{"formula": "Hf2TiIr2In3", "sg": "Amm2", "xc": "r2SCAN meta-GGA", "In 5s electron count per atom (filled states)": 1.1, "occupied In 5s band centre relative to EF [eV]": -6.47, "In 5p electron count per atom (filled states)": 2.3, "occupied In 5p band centre relative to EF [eV]": -3.48}
{"formula": "TaW2Mo3", "sg": "P4/mmm", "xc": "r2SCAN meta-GGA", "g(EF) [per eV per atom]": 0.44}